Computed values

## diffusion of the pair of substitutional C and a vacancy on Si sites along the (110) twin boundary in MnP-type NiSi
PBEsol results
remark: not checked against measurements
segregation energy from the same defect in bulk NiSi (negative if bound): -1.65 eV